{"formula": "quartz (O2Si)", "sg": "No. 154", "case": "point defect Si_{i}, net magnetization 0 μB (q = +4), 1 μB (q = +3), metastable geometry for q = +4", "xc": "DD-r²SCAN", "remark": "one charge is never the lowest (negative U); an unsure charge correction; one vibration describes it poorly; such values missed their lab check", "Huang–Rhys factor S for relaxation in charge state +4 from the geometry of charge state +3": 100, "effective phonon frequency ħΩ for charge state +4 in the +4/+3 configuration coordinate diagram [meV]": 32, "Huang–Rhys factor S for relaxation in charge state +3 from the geometry of charge state +4": 150, "effective phonon frequency ħΩ for charge state +3 in the +4/+3 configuration coordinate diagram [meV]": 18, "emission bandwidth at 0 K for electron capture by a center of charge +4 [eV]": 0.51}